* Zn2InAl2, film, in (100) orientation,, about 10 Å thick (on the ordered crystal's own axes), with Tl for the outermost In: GGA-PBEsol vacuum work function 4.32 eV
* tetragonal Ru2CuAl3 (100) surface (space group P4/nmm), 10.6 Å film: HSE12s vacuum work function 4.91 eV
* Mn3Co5Ni2 (space group P4/mmm), (110) surface, 5.2 Å film: DFT-LDA (remark: not the ground state) vacuum work function 4.62 eV
* trigonal AuSnAs (11-20) surface (space group P3m1), 3.9 Å film: GGA-PBEsol vacuum work function 4.69 eV
* tetragonal Al2BP2As (100) surface (space group I-4m2), 5.5 Å film: GGA-PBEsol (remark: doubtful) vacuum work function 5.12 eV
* Ni8Sn2Sb (space group Immm), (001) surface, 10.9 Å film: GGA-PBEsol vacuum work function 4.64 eV
* tetragonal Y2PdAg (110) surface (space group P4/mmm), 9.9 Å film: HISS vacuum work function 3.13 eV
* tetragonal Nb4VRu (101) surface (space group P4/mmm), 9.0 Å film: HSE vacuum work function 3.52 eV